DFT results

Crystal, Symmetry, Functional, Density of states within about 0.2 eV of the Fermi level [states/eV per atom]
Ru5Mo, Cmmm, DFT (PBEsol), 1.090
A15 Nb3Si, Pm-3n, HSE12, 0.730